According to HISS, interstitial H near the interface of SiO2 on the polar faces of 4H-SiC (7.0 Å into the 4H-SiC from interface 2, the C face, (000-1), of 4H-SiC against SiO2, bonded to 1 C + 1 Si at charge +1, bonded to 4 Si at charge -1) (remark: one site in one model; the same calculation in HSE06 missed its lab check) has a thermodynamic charge-state transition energy (+1/-1) measured from the valence band top of 4H-SiC of 2.14 eV.